First-principles data

According to r²SCAN, the (100) surface of Ti2Nb5Mo (I4/mmm) (4.6 Å film) has an E_surf of 2.16 J m-2. At the r²SCAN level, Ti2PtNi2(100) (P4/mbm, no. 127) (13.4 Å film) shows an E_surf of 2.44 J m-2. According to LDA, La2Se3(0001) (R-3c, no. 167) (13.0 Å film) (remark: doubtful: it includes the strain energy of another functional's geometry) has an E_surf of 0.29 J m-2. According to r²SCAN, TiBi4(001) (C2/c, no. 15) (9.0 Å film) has an E_surf of 0.45 J m-2. According to HSE06, Nb2CoNi3(10-10) (P63/mmc, no. 194) (8.2 Å film) (remark: doubtful: it includes the strain energy of another functional's geometry) has an E_surf of 2.34 J m-2. At the r2SCAN+D3(BJ)-ATM level, Sb3Te2Se2(010) (C2/m, no. 12) (10.7 Å film) (remark: doubtful: it includes the strain energy of another functional's geometry) shows an E_surf of 0.38 J m-2. At the PBEsol level, NiGaO3(100) (R-3, no. 148) (8.2 Å film) shows an E_surf of 1.58 J m-2. According to LDA, Cd3S2Te(010) (Fdd2, no. 43) (19.2 Å film) (remark: doubtful: it includes the strain energy of another functional's geometry) has an E_surf of 0.40 J m-2. According to PET-OMat-S (machine-learned potential), TiGaAl(001) (I41/amd, no. 141) (18.0 Å film) has an E_surf of 1.57 J m-2. At the LDA level, Cd2OS(010) (Cm, no. 8) (5.8 Å film) (remark: doubtful: it includes the strain energy of another functional's geometry) shows an E_surf of 0.67 J m-2. At the HSE06 level, the (11-20) surface of SrMgZn (P-6m2) (7.2 Å film) (remark: doubtful: it includes the strain energy of another functional's geometry) shows an E_surf of 0.65 J m-2. At the r²SCAN level, CaLaPt4In2(11-20) (P-6m2, no. 187) (9.2 Å film) shows an E_surf of 1.08 J m-2. According to r²SCAN, RbAuSe(100) (Cmcm, no. 63) (10.1 Å film) has an E_surf of 0.19 J m-2. At the HISS level, Ta3Nb4Mn(110) (P4/mmm, no. 123) (6.8 Å film) (remark: doubtful: it includes the strain energy of another functional's geometry) shows an E_surf of 1.81 J m-2. At the r²SCAN level, the (110) surface of Fe4CoPt2Ni (P4mm) (5.7 Å film) shows an E_surf of 2.30 J m-2. At the HISS level, Cd5SSe2Te2(010) (Cm, no. 8) (6.6 Å film) (remark: doubtful: it includes the strain energy of another functional's geometry) shows an E_surf of 0.34 J m-2. At the HSE06 level, LaHS2(100) (P21/m, no. 11) (15.6 Å film) (remark: doubtful: it includes the strain energy of another functional's geometry) shows an E_surf of 0.48 J m-2. According to r²SCAN, TiNbMo4(010) (Cmmm, no. 65) (14.3 Å film) has an E_surf of 4.04 J m-2. According to PET-OMat-S (machine-learned potential), Sc3Ir2Sn(110) (P4/mmm, no. 123) (8.8 Å film) has an E_surf of 1.22 J m-2. At the r²SCAN level, Ba2PtPd(010) (P21/m, no. 11) (9.2 Å film) shows an E_surf of 0.65 J m-2. According to HSE06, Fe2Co(110) (I4/mmm, no. 139) (4.0 Å film) (remark: doubtful: it includes the strain energy of another functional's geometry) has an E_surf of 2.51 J m-2. According to WC, RbKAg2Te2(11-20) (P-3m1, no. 164) (9.5 Å film) (remark: doubtful: it includes the strain energy of another functional's geometry) has an E_surf of 0.41 J m-2. At the vdW-DF3-opt1 level, RbKAuAs(110) (Ama2, no. 40) (9.7 Å film) (remark: doubtful: it includes the strain energy of another functional's geometry) shows an E_surf of 0.54 J m-2. According to r2SCAN+SOC, ZrAuCu(11-20) (P-6m2, no. 187) (6.7 Å film) (remark: doubtful: it includes the strain energy of another functional's geometry) has an E_surf of 1.96 J m-2. At the HSE06 level, the (001) surface of Sr8N4O (F-43m) (5.4 Å film) (remark: doubtful: it includes the strain energy of another functional's geometry) shows an E_surf of 0.41 J m-2. According to HISS, Sn5As4P(100) (I4/mmm, no. 139) (4.0 Å film) (remark: doubtful: it includes the strain energy of another functional's geometry) has an E_surf of 0.31 J m-2. At the PET-OMAD-S (machine-learned potential) level, the (100) surface of Ta2Ge (Pnma) (10.2 Å film) shows an E_surf of 2.98 J m-2. According to HSE06, MoPt5Cu4(101) (P4/mmm, no. 123) (5.4 Å film) (remark: doubtful: it includes the strain energy of another functional's geometry) has an E_surf of 1.91 J m-2. According to PBEsol, Ti4TaRu5(110) (P4/mmm, no. 123) (4.3 Å film) has an E_surf of 2.57 J m-2. According to r2SCAN+SOC, the (10-11) surface of Pd3S2 (R32) (4.4 Å film) (remark: doubtful: it includes the strain energy of another functional's geometry) has an E_surf of 0.66 J m-2. According to PBEsol, the (11-20) surface of Li2S (P63/mmc) (9.7 Å film) has an E_surf of 0.51 J m-2. According to HSE06, Hf3RhCu2(101) (P4/mmm, no. 123) (9.2 Å film) (remark: doubtful: it includes the strain energy of another functional's geometry) has an E_surf of 1.93 J m-2.